Computed values

- Cd₄O₅H₂ (P3̄m1, no. 164): r2SCAN+D4 shear elastic modulus 39 GPa, tensile modulus 102 GPa
- La3TbO6 (R-3): r²SCAN shear elastic modulus 46 GPa, tensile modulus 123 GPa